PET-MAD-S 1.6 (machine-learned potential) predicts that OSe4Sr5 (I4/mmm, tetragonal) (under 1 GPa pressure) has a lowest q = 0 optical phonon frequency ν_opt (minus sign if imaginary) of -121.6 cm-1.
GAM predicts that AgCa3Mg2 (P4/mmm, tetragonal) has a ΔEf of -0.1 eV atom⁻¹.
r2SCAN predicts that Zr2S2SeTe (P3m1) (+1.5% biaxial strain in the (0001) plane, other dimensions held) has an electronic DOS in a window of about ±0.2 eV centered on the Fermi energy of 0.224 states/eV per atom.
BEEF-vdW predicts that Al3Lu2Pt (R-3m, rhombohedral) (fixed La2PtAl3 cell) has an electronic DOS in a window of about ±0.2 eV centered on the Fermi energy of 0.602 states/eV per atom.